{"formula": "Co3GaAl2", "sg": "P4/mmm", "case": "mercury on the gallium site (HgGa), 1/4 substitution", "xc": "PBEsol", "substitution energy [eV]": 2.1}
{"formula": "GeCu2O4", "sg": "C2/c", "case": "tin on the germanium site (SnGe), 1/4 substitution", "xc": "AM05", "remark": "doubtful: it includes the strain energy of another functional's geometry", "substitution energy [eV]": 0.6}
{"formula": "Hf2FeIr", "sg": "Fm-3m", "case": "zirconium on the hafnium site (ZrHf), 1/16 substitution", "xc": "BEEF-vdW", "remark": "doubtful: it includes the strain energy of another functional's geometry", "substitution energy [eV]": 0.2}
{"formula": "TiNbCo4Al2", "sg": "P-4m2", "case": "tantalum on the niobium site (TaNb), 1/4 substitution", "xc": "PET-OMat-S (machine-learned potential)", "substitution energy [eV]": -0.2}
{"formula": "In5Ga2P4As3", "sg": "Cm", "case": "Si substituting for P (site 3 of 4), 1 in 12", "xc": "HSE06", "substitution energy [eV]": 2.1}
{"formula": "rock-salt HfN", "sg": "Fm-3m", "case": "antimony on the hafnium site (SbHf), 1/27 substitution", "xc": "rev-vdW-DF2", "remark": "doubtful: it includes the strain energy of another functional's geometry", "substitution energy [eV]": 7.4}
{"formula": "K3Na2I5", "sg": "Immm", "case": "sulfur on the iodine site (SI) (next to 4 K and 2 Na), 1/15 substitution", "xc": "r2SCAN", "substitution energy [eV]": 2.6}
{"formula": "In2CuMnS4", "sg": "I-42m", "case": "rhenium on the manganese site (ReMn), 1/4 substitution", "xc": "r2SCAN", "substitution energy [eV]": 3.5}
{"formula": "infinite-layer CaCuO2", "case": "sulfur on the oxygen site (SO), 1/16 substitution", "xc": "r2SCAN", "substitution energy [eV]": 3.1}
{"formula": "W2MoTe6", "sg": "P-6m2", "case": "chromium on the molybdenum site (CrMo), 1/4 substitution", "xc": "optB88-vdW", "remark": "doubtful: it includes the strain energy of another functional's geometry", "substitution energy [eV]": 0.7}
{"formula": "LiSc2RuO6", "sg": "P21/c", "case": "calcium on the scandium site (CaSc), 1/8 substitution", "xc": "PBEsol", "remark": "not the ground state", "substitution energy [eV]": 2.4}
{"formula": "CdZn2SeTe2", "sg": "Cm", "case": "As substituting for Te (next to 2 Cd and 2 Zn), 1 in 12", "xc": "SG4", "remark": "doubtful: it includes the strain energy of another functional's geometry", "substitution energy [eV]": 1.2}
{"formula": "RbMgCl3", "sg": "Pm-3m", "case": "Pb substituting for Mg, 1 in 7", "xc": "PBEsol", "substitution energy [eV]": 2.7}
{"formula": "Ni5GeSi", "sg": "P4/mmm", "case": "indium on the germanium site (InGe), 1/4 substitution", "xc": "HSE06", "substitution energy [eV]": 0.9}
{"formula": "Ba2LaRuO6", "sg": "R-3", "case": "fluorine on the oxygen site (FO), 1/18 substitution", "xc": "r2SCAN", "remark": "not the ground state", "substitution energy [eV]": -1.3}
{"formula": "TiMoC", "sg": "R3m", "case": "B substituting for C (site 2 of 2), 1 in 8", "xc": "r2SCAN+SOC", "substitution energy [eV]": 0.7}
{"formula": "Rb2NaMgF6", "sg": "Fm-3m", "case": "lithium on the magnesium site (LiMg), 1/4 substitution", "xc": "r2SCAN", "substitution energy [eV]": 6.4}
{"formula": "K2HgTe2", "sg": "Ibam", "case": "antimony on the tellurium site (SbTe), 1/12 substitution", "xc": "r2SCAN", "substitution energy [eV]": 1.6}
{"formula": "In6Ga", "sg": "C2/m", "case": "Cd substituting for In (next to 2 Ga and 10 In), 1 in 24", "xc": "WC", "remark": "doubtful: it includes the strain energy of another functional's geometry", "substitution energy [eV]": 0.1}
{"formula": "TaPtSSe3", "sg": "P3m1", "case": "antimony on the selenium site (SbSe) (site 3 of 3), 1/12 substitution", "xc": "MACE-MPA-0 (machine-learned potential)", "remark": "doubtful: it includes the strain energy of another functional's geometry", "substitution energy [eV]": 0.3}
{"formula": "Ga3AlSeTe5", "sg": "Cm", "case": "S substituting for Se, 1 in 5", "xc": "r2SCAN", "substitution energy [eV]": -0.1}
{"formula": "Ru5Rh2Al7", "sg": "P2/m", "case": "copper on the rhodium site (CuRh), 1/4 substitution", "xc": "MACE-MPA-0 (machine-learned potential)", "substitution energy [eV]": 1.3}
{"formula": "Al4N2PAs", "sg": "P3m1", "case": "Se substituting for As, 1 in 4", "xc": "LDA", "remark": "doubtful: it includes the strain energy of another functional's geometry", "substitution energy [eV]": -0.2}
{"formula": "CaCo2P2", "sg": "P3221", "case": "copper on the cobalt site (CuCo) (site 2 of 2), 1/12 substitution", "xc": "HSE06", "remark": "doubtful: it includes the strain energy of another functional's geometry", "substitution energy [eV]": 1.5}
{"formula": "layered hexagonal MgMoN2", "case": "tellurium on the molybdenum site (TeMo), 1/8 substitution", "xc": "PET-MAD-S 1.6+D3(BJ) (machine-learned potential)", "substitution energy [eV]": 7.6}
{"formula": "BaCu2P2", "sg": "Cmme", "case": "arsenic on the phosphorus site (AsP) (4-fold site), 1/12 substitution", "xc": "r2SCAN+SOC", "remark": "doubtful: it includes the strain energy of another functional's geometry", "substitution energy [eV]": 0.0}
{"formula": "NbPd5Ag2", "sg": "I4/mmm", "case": "platinum on the palladium site (PtPd) (next to 4 Ag, 2 Nb and 6 Pd), 1/20 substitution", "xc": "r2SCAN", "substitution energy [eV]": -0.2}
{"formula": "4H-BaRuO3", "sg": "P63/mmc", "case": "Ca substituting for Ba (site 1 of 2), 1 in 8", "xc": "PBEsol", "substitution energy [eV]": 0.8}
{"formula": "MgCd7S4Se4", "sg": "P1", "case": "zinc on the cadmium site (ZnCd) (site 2 of 7), 1/14 substitution", "xc": "HSE06", "remark": "doubtful: it includes the strain energy of another functional's geometry", "substitution energy [eV]": -0.2}
{"formula": "K4CdCl6", "sg": "R-3c", "case": "zinc on the cadmium site (ZnCd), 1/4 substitution", "xc": "PBEsol", "substitution energy [eV]": 0.0}
{"formula": "ZnAl5S8", "sg": "F-43m", "case": "selenium on the sulfur site (SeS) (next to 3 Al and 1 Zn), 1/32 substitution", "xc": "PBEsol", "substitution energy [eV]": 0.6}
{"formula": "Mg2SiO4", "sg": "P-3m1", "case": "carbon on the oxygen site (CO) (site 1 of 2), 1/24 substitution", "xc": "HSE06", "remark": "doubtful: it includes the strain energy of another functional's geometry", "substitution energy [eV]": 9.2}